First-principles data

formula & system & functional & remark & result \\
\hline
hydroxylated (0001) surface of α-Al2O3 with a bridging OH density of 15.3 nm⁻² & Cl atom (bonded to Al; accepting 2 H bonds from O; one of 2 alike) of intact adsorbed AlMeCl2, coverage 0.73 per nm² & r2SCAN ΔSCF on r2SCAN+rVV10 geometries & its lab check passed, but had no case like this & core-level Cl 2p3/2 binding energy (from the vacuum level of the adsorbate-free surface, calibrated to one measured line) 203.42 eV \\
SiO2 (amorphous, 4.1 surface OH per nm²) & Cl atom (bonded to Ta; Cl-Ta 2.33 Å; one of 4 alike) of intact adsorbed TaCl5, coverage 0.69 per nm² & PBEsol ΔSCF on r2SCAN+rVV10 geometries & its lab check passed, but had no case like this; one small patch, and a learned potential made the glass; the surface is metastable, as it has a lower form & core-level Cl 2p3/2 binding energy (from the vacuum level of the adsorbate-free surface, calibrated to one measured line) 204.49 eV \\
bare RuAl(110) & Cl atom (bonded to Si, and to Ru of the surface) of intact adsorbed SiH3Cl, coverage 1.00 per nm² & PBEsol ΔSCF on r2SCAN+rVV10 geometries & its lab check passed, but had no case like this; at best metastable, as a reacted form is lower & core-level Cl 2p3/2 binding energy (from the Fermi level, calibrated to one measured line) 200.19 eV \\
Si(100)-(2×1):F with F–Si–Si–F dimers & Cl atom (in BCl2; bonded to B; one of 2 alike) of reacted BCl3 (split into BCl2F (with F from the slab, with no bond to the surface) and Cl (on Si)), coverage 0.85 per nm² & PBEsol ΔSCF on r2SCAN+rVV10 geometries & its lab check passed, but had no case like this; other products may be lower & core-level Cl 2p3/2 binding energy (from the vacuum level of the adsorbate-free surface, calibrated to one measured line) 206.04 eV \\
p(2×1)-O/Mo(110) (0.5 ML, threefold hollow) & Cl atom (bonded to Ti, and to Mo of the surface) of intact adsorbed TiCl4, coverage 0.89 per nm² & RPBE ΔSCF on r2SCAN+rVV10 geometries & its lab check passed, but had no case like this; partly dissociated, with a bond stretched by over 18%; at best metastable, as a reacted form is lower & core-level Cl 2p3/2 binding energy (from the Fermi level, calibrated to one measured line) 198.84 eV \\
bare Ir(111) & Cl atom (bonded to 3 Ir of the surface) of reacted InCl3 (split into Cl2In (on Ir) and Cl (on Ir)), coverage 0.98 per nm² & r2SCAN ΔSCF on r2SCAN+rVV10 geometries & its lab check passed, but had no case like this; other products may be lower & core-level Cl 2p3/2 binding energy (from the Fermi level, calibrated to one measured line) 198.73 eV \\
bare monoclinic HfO2(-111) & Cl atom (in Cl3Hf; bonded to Hf) of the adsorbed product of the step HfCl4 → HfCl3* + Cl*, coverage 0.76 per nm² & r2SCAN ΔSCF on r2SCAN+rVV10 geometries & its lab check passed, but had no case like this; the product may have lower forms & core-level Cl 2p3/2 binding energy (from the vacuum level of the adsorbate-free surface, calibrated to one measured line) 204.36 eV \\
bare W(110) & Cl atom (in ClSi; bonded to Si) of reacted Si2Cl6 (split into ClSi (on W), Cl2Si (on W) and 3 × Cl (on W)), coverage 0.88 per nm² & r2SCAN ΔSCF on r2SCAN+rVV10 geometries & its lab check passed, but had no case like this; other products may be lower & core-level Cl 2p3/2 binding energy (from the Fermi level, calibrated to one measured line) 199.01 eV \\
clean Ru(0001) surface & Cl atom (bonded to W) of intact adsorbed WCl5, coverage 0.99 per nm² & RPBE ΔSCF on r2SCAN+rVV10 geometries & its lab check passed, but had no case like this; at best metastable, as a reacted form is lower; a charge-transfer final state, so the main line may lie higher & core-level Cl 2p3/2 binding energy (from the Fermi level, calibrated to one measured line) 197.68 eV \\
clean (010)-oriented NiSi surface (Pnma convention, b shorter than a and c) & Cl atom (bonded to Mo, and to Si of the surface; one of 2 alike) of intact adsorbed MoCl5, coverage 0.89 per nm² & RPBE ΔSCF on r2SCAN+rVV10 geometries & its lab check passed, but had no case like this; the thin slab distorts; the surface is metastable, as it has a lower form; partly dissociated, with a bond stretched by over 18%; at best metastable, as a reacted form is lower & core-level Cl 2p3/2 binding energy (from the Fermi level, calibrated to one measured line) 199.03 eV \\
clean Cu(111) surface & Cl atom (bonded to Hf, and to Cu of the surface; one of 3 alike) of intact adsorbed HfCl4, coverage 1.14 per nm² & PBEsol ΔSCF on r2SCAN+rVV10 geometries & its lab check passed, but had no case like this & core-level Cl 2p3/2 binding energy (from the Fermi level, calibrated to one measured line) 198.53 eV \\
bare TiN(100) & Cl atom (bonded to Ti of the surface) of adsorbed atomic Cl, coverage 0.86 per nm² & RPBE ΔSCF on r2SCAN+rVV10 geometries & its lab check passed, but had no case like this & core-level Cl 2p3/2 binding energy (from the Fermi level, calibrated to one measured line) 198.12 eV \\